First-principles data

In-Ga-Zn oxide (amorphous, 1:4:1 metal atomic ratio), O atom (of a hydroxyl; neighbours Ga at 1.93 Å (which has 4 O), Ga at 1.98 Å (5 O); H at 1.003 Å; 1.0 Å from the defect) at interstitial H (charge +1; as a hydroxyl; nearest metals Ga at 2.3 Å, Ga at 2.4 Å, Ga at 2.7 Å, Ga at 3.0 Å and Ga at 3.0 Å) by HSE06 on r²SCAN geometries (remark: such values missed their lab check; a learned potential made the glass) → quadrupole coupling C_Q of ¹⁷O 5.10 MHz, field-gradient asymmetry η 0.51
amorphous In-Ga-Zn oxide (In:Ga:Zn = 1:3:6), O atom (bonded to 2 Ga and 1 Zn; 2.72 Å from the defect) at an O vacancy holding one H (charge -1; as H on metal; the missing O was bonded to 2 Ga and 1 Zn; nearest metals Ga at 1.7 Å, Zn at 1.9 Å, Ga at 2.5 Å, Zn at 3.2 Å and Ga at 3.3 Å) by r²SCAN (remark: such values missed their lab check; a learned potential made the glass; it may ionize in a larger cell; metals trap two of the electrons, and in HSE06 such forms are almost never as stable as charge +1) → quadrupole coupling C_Q of ¹⁷O 5.52 MHz, field-gradient asymmetry η 0.50
amorphous In-Ga-Zn oxide (In:Ga:Zn = 1:3:2), O atom (bonded to 1 In, 2 Ga and 1 Zn; 3.58 Å from the defect) at interstitial H (charge +1; as a hydroxyl; nearest metals Ga at 2.5 Å, Ga at 2.5 Å, Ga at 3.3 Å, Zn at 3.4 Å and Ga at 3.5 Å) by LAK on r²SCAN geometries (remark: such values missed their lab check; a learned potential made the glass) → quadrupole coupling C_Q of ¹⁷O 2.97 MHz
amorphous Ga-Zn-O with Ga:Zn = 2:1, O atom (bonded to 2 Ga and 1 Zn at 1.81 to 1.99 Å) (the lower in coupling of 2 such), quenched structure 6, no defects by HSE06 on r²SCAN geometries (remark: such values missed their lab check; a learned potential made the glass; the sign means little, as η is near 1) → quadrupole coupling C_Q of ¹⁷O -2.65 MHz
amorphous Ga-Zn-O with Ga:Zn = 1:5, O atom (neighbours Zn at 1.88 Å (which has 4 O), Zn at 1.95 Å (4 O), Zn at 1.99 Å (4 O), Zn at 2.02 Å (4 O); 2.68 Å from the defect) at an O vacancy with one H 2.3 Å away (charge -1; as H on metal; the missing O was bonded to 2 Ga and 1 Zn; the metals nearest to the vacant site are Ga at 1.6 Å, Ga at 1.8 Å, Zn at 2.5 Å, Zn at 2.9 Å and Zn at 3.3 Å) by LAK on r²SCAN geometries (remark: such values missed their lab check; a learned potential made the glass; metals trap two of the electrons, and in HSE06 such forms are almost never as stable as charge +1) → quadrupole coupling C_Q of ¹⁷O 2.14 MHz, field-gradient asymmetry η 0.59
In-Ga-Zn oxide (amorphous, 3:1:1 metal atomic ratio), O atom (bonded to 1 In, 1 Ga and 1 Zn at 1.83 to 2.16 Å), quenched structure 6, no defects by HSE06 on r²SCAN geometries (remark: such values missed their lab check; a learned potential made the glass) → quadrupole coupling C_Q of ¹⁷O 3.06 MHz
amorphous In-Ga-O with In:Ga = 1:2, O atom (bonded to 2 In and 2 Ga; to 2 In and 1 Ga without the defect; 3.67 Å from the defect) at interstitial H (charge -1; as a hydroxyl; nearest metals Ga at 2.5 Å, In at 2.7 Å, Ga at 2.8 Å, Ga at 3.0 Å and In at 3.1 Å) by HSE06 on r²SCAN geometries (remark: such values missed their lab check; a learned potential made the glass; metals trap two of the electrons, and in HSE06 such forms are almost never as stable as charge +1) → quadrupole coupling C_Q of ¹⁷O -3.54 MHz
InGaZnO4 (amorphous, quench rate = 270 K/ps), O atom (bonded to 2 In and 2 Ga; 3.16 Å from the defect) at an O vacancy with one H 4.0 Å away (charge -1; as H on metal; the missing O was bonded to 2 In and 1 Ga; the metals nearest to the vacant site are Zn at 1.7 Å, In at 2.0 Å, In at 2.5 Å, Zn at 3.0 Å and Ga at 3.5 Å) by HSE06 on r²SCAN geometries (remark: such values missed their lab check; a learned potential made the glass; it may ionize in a larger cell; metals trap two of the electrons, and in HSE06 such forms are almost never as stable as charge +1) → quadrupole coupling C_Q of ¹⁷O 3.64 MHz
amorphous In2O3, O atom (bonded to 4 In; 3.51 Å from the defect) at interstitial H (charge -1; as a hydroxyl; nearest metals In at 2.3 Å, In at 2.6 Å, In at 2.7 Å, In at 2.9 Å and In at 3.0 Å) by r²SCAN (remark: such values missed their lab check; a learned potential made the glass; metals trap two of the electrons, and in HSE06 such forms are almost never as stable as charge +1; includes a lasting rearrangement of the glass; the sign means little, as η is near 1) → quadrupole coupling C_Q of ¹⁷O 1.31 MHz, field-gradient asymmetry η 0.94
In-Ga-Zn oxide (amorphous, 2:3:1 metal atomic ratio), O atom (bonded to 2 In and 2 Ga at 1.87 to 2.23 Å), quenched structure 6, no defects by HSE06 on r²SCAN geometries (remark: such values missed their lab check; a learned potential made the glass) → quadrupole coupling C_Q of ¹⁷O 1.29 MHz
amorphous In-Zn-O with In:Zn = 1:2, O atom (bonded to 3 In and 1 Zn; 2.74 Å from the defect) at an O vacancy holding one H (charge -1; as H on metal; the missing O was bonded to 4 Zn; nearest metals Zn at 1.6 Å, Zn at 1.6 Å, Zn at 1.8 Å, Zn at 2.1 Å and Zn at 3.3 Å) by LAK on r²SCAN geometries (remark: such values missed their lab check; a learned potential made the glass; it may ionize in a larger cell; metals trap two of the electrons, and in HSE06 such forms are almost never as stable as charge +1) → quadrupole coupling C_Q of ¹⁷O -2.13 MHz
In-Ga-Zn oxide (amorphous, 2:1:3 metal atomic ratio), O atom (bonded to 1 Ga and 3 Zn; 3.50 Å from the defect) at interstitial H (charge -1; as H on metal; nearest metals Zn at 1.6 Å, In at 1.9 Å, Zn at 2.4 Å, Zn at 2.5 Å and Ga at 2.9 Å) by HSE06 on r²SCAN geometries (remark: such values missed their lab check; a learned potential made the glass; usually not the lowest form at this charge) → quadrupole coupling C_Q of ¹⁷O 2.43 MHz
In-Ga-Zn oxide (amorphous, 1:1:2 metal atomic ratio), O atom (bonded to 2 Ga and 1 Zn; 2.85 Å from the defect) (the lower in coupling of 2 such) at interstitial H (charge -1; as a hydroxyl; nearest metals Zn at 2.5 Å, Ga at 2.5 Å, Zn at 2.6 Å, Ga at 2.7 Å and Zn at 2.8 Å) by HSE06 on r²SCAN geometries (remark: such values missed their lab check; a learned potential made the glass; metals trap two of the electrons, and in HSE06 such forms are almost never as stable as charge +1; includes a lasting rearrangement of the glass) → quadrupole coupling C_Q of ¹⁷O 5.53 MHz
amorphous In-Ga-Zn oxide (In:Ga:Zn = 10:1:1), O atom (bonded to 3 In; 3.57 Å from the defect) at interstitial H (charge +1; as a hydroxyl; nearest metals In at 2.8 Å, In at 2.9 Å, In at 2.9 Å, In at 3.0 Å and In at 3.0 Å) by r²SCAN (remark: such values missed their lab check; a learned potential made the glass; includes a lasting rearrangement of the glass) → quadrupole coupling C_Q of ¹⁷O 4.89 MHz, field-gradient asymmetry η 0.06
amorphous In-Ga-O with In:Ga = 3:1, O atom (bonded to 2 In and 1 Ga at 1.96 to 2.13 Å), quenched structure 8, no defects by r²SCAN (remark: such values missed their lab check; a learned potential made the glass) → quadrupole coupling C_Q of ¹⁷O 4.86 MHz, field-gradient asymmetry η 0.78
amorphous Ga-Zn-O with Ga:Zn = 5:1, O atom (bonded to 3 Ga at 1.86 to 1.88 Å), quenched structure 3, no defects by r²SCAN (remark: such values missed their lab check; a learned potential made the glass) → quadrupole coupling C_Q of ¹⁷O 5.14 MHz, field-gradient asymmetry η 0.26
amorphous In-Ga-O with In:Ga = 2:1, O atom (bonded to 2 In and 1 Ga; 2.08 Å from the defect) at interstitial H (charge -1; as a hydroxyl; nearest metals In at 2.8 Å, In at 2.8 Å, In at 3.0 Å, In at 3.0 Å and In at 3.2 Å) by r²SCAN (remark: such values missed their lab check; a learned potential made the glass; metals trap two of the electrons, and in HSE06 such forms are almost never as stable as charge +1; includes a lasting rearrangement of the glass) → quadrupole coupling C_Q of ¹⁷O 2.94 MHz, field-gradient asymmetry η 0.56
amorphous In-Zn-O with In:Zn = 1:1, O atom (bonded to 1 In and 2 Zn at 1.88 to 2.09 Å), quenched structure 7, no defects by HSE06 on r²SCAN geometries (remark: such values missed their lab check; a learned potential made the glass) → quadrupole coupling C_Q of ¹⁷O 2.10 MHz
amorphous Ga2O3, O atom (bonded to 3 Ga at 1.87 to 1.92 Å) (the higher in coupling of 2 such), quenched structure 8, no defects by HSE06 on r²SCAN geometries (remark: such values missed their lab check; a learned potential made the glass) → quadrupole coupling C_Q of ¹⁷O 6.73 MHz
amorphous In-Ga-O with In:Ga = 1:5, O atom (bonded to 3 Ga; 2.88 Å from the defect) at an O vacancy holding one H (charge +1; as H on metal; the missing O was bonded to 3 Ga; nearest metals Ga at 1.9 Å, Ga at 2.2 Å, Ga at 2.5 Å, Ga at 3.4 Å and Ga at 3.4 Å) by LAK on r²SCAN geometries (remark: such values missed their lab check; a learned potential made the glass; includes a lasting rearrangement of the glass) → quadrupole coupling C_Q of ¹⁷O 4.32 MHz
In-Ga-Zn oxide (amorphous, 4:2:3 metal atomic ratio), O atom (bonded to 3 In and 1 Zn; 2.58 Å from the defect) at an O vacancy holding one H (charge -1; as H on metal; the missing O was bonded to 1 In, 1 Ga and 2 Zn; nearest metals Zn at 1.6 Å, Ga at 1.7 Å, Zn at 2.0 Å, In at 2.6 Å and Zn at 3.2 Å) by r²SCAN (remark: such values missed their lab check; a learned potential made the glass; it may ionize in a larger cell; metals trap two of the electrons, and in HSE06 such forms are almost never as stable as charge +1) → quadrupole coupling C_Q of ¹⁷O -2.60 MHz, field-gradient asymmetry η 0.89
amorphous In-Zn-O with In:Zn = 1:3, O atom (bonded to 1 In and 3 Zn; 2.79 Å from the defect) at interstitial H (charge +1; as a hydroxyl; nearest metals Zn at 2.3 Å, Zn at 2.5 Å, In at 2.6 Å, In at 2.9 Å and Zn at 2.9 Å) by LAK on r²SCAN geometries (remark: such values missed their lab check; a learned potential made the glass; includes a lasting rearrangement of the glass) → quadrupole coupling C_Q of ¹⁷O 2.22 MHz
amorphous In-Zn-O with In:Zn = 2:1, O atom (bonded to 4 In; to 3 In and 1 Zn without the defect; 3.12 Å from the defect) at interstitial H (charge -1; as H on metal; nearest metals Zn at 1.7 Å, In at 1.9 Å, In at 2.7 Å, In at 3.1 Å and In at 3.2 Å) by r²SCAN (remark: such values missed their lab check; a learned potential made the glass; usually not the lowest form at this charge) → quadrupole coupling C_Q of ¹⁷O -2.66 MHz, field-gradient asymmetry η 0.68
amorphous In-Zn-O with In:Zn = 5:1, O atom (bonded to 3 In at 2.07 to 2.14 Å), quenched structure 5, no defects by HSE06 on r²SCAN geometries (remark: such values missed their lab check; a learned potential made the glass) → quadrupole coupling C_Q of ¹⁷O 4.24 MHz